DFT results

Compound, Case, Theory, W-W bond length (min) [Å], max. W-W bond distance [Å], Tungsten–carbon bond distance to the adsorbate [Å]
pristine W(110), "surface W atom (bonded to 10 W, and to C of the adsorbate; 0.1 Å below the adsorbate-free surface's top heavy atom; one of 2 alike) beside intact adsorbed RuCpEt(CO)2, coverage 0.88 per nm²", r2SCAN+rVV10, 2.64, 3.30, 2.05